- pair of bare Cu(111) and, as its reference, amorphous SiO2 with 4.1 OH/nm², initial uptake of dichlorobis(cyclopentadienyl)hafnium after the inhibitor bis(dimethylamino)dimethylsilane (100 Pa; a layer with a one-molecule gap in each cell wherever it stays), p_precursor = 10 Pa: transition-state theory on optB88-vdW//r²SCAN+rVV10 (no better than guessing on published processes) (remark: r2SCAN+rVV10 missed its lab check on sticking probabilities; first steps on ideal surfaces, not a film's selectivity; one patch of a glass that a learned potential made; the limits are for a further step that takes 1 s or no time; the reference surface relaxed to a lower form; the slab has a lower form; this approach missed its lab check on selectivity; uptake on Cu(111) may be too high; uptake on SiO2 may be too high) log10 uptake-rate ratio, Cu(111) over SiO2, at 150 °C (lower bound) -1.6, log10 uptake-rate ratio, Cu(111) over SiO2, at 250 °C (lower bound) -3.3, log10 uptake-rate ratio, Cu(111) over SiO2, at 350 °C (lower bound) -2.8, upper limit of log10(R_Cu(111)/R_SiO2) for uptake at 150 °C 5.7, upper limit of log10(R_Cu(111)/R_SiO2) for uptake at 250 °C 4.8, upper limit of log10(R_Cu(111)/R_SiO2) for uptake at 350 °C 4.1